DFT results

* monoclinic Li2TaNbO6 (C2/m, no. 12), +2.4% uniaxial strain parallel to [100]: HSE06@PBE calculated smallest direct gap 5.810 eV